First-principles data

With r²SCAN, we obtain for TiNbGaAl in Pmmm, No. 47 a lattice parameter a of 3.907 Å, a lattice parameter b of 4.009 Å and a lattice parameter c of 4.086 Å.
Calculations on Nb substituting for Ta in Ta4Mo5 in I4/mmm (1 in 12) with OFR2 (remark: doubtful: it includes the strain energy of another functional's geometry) yield a substitution energy E_sub of 0.1 eV.
Calculations on the (001) face of Ca₂Pd₂Au₃ in C2/m, No. 12 (19.2 Å thick) with HSE06 yield a calculated bandgap of 0.0 eV.
With MACE-MPA-0 (machine-learned potential), we obtain for the (100) face of ordered InAs₀.₄Sb₀.₆ in C2/m, No. 12 (11.9 Å thick) (remark: doubtful: the cells may differ in a second way, such as a distortion that only some of them made, so their differences needn't come from the stated change) a specific surface energy of 0.3 J m-2.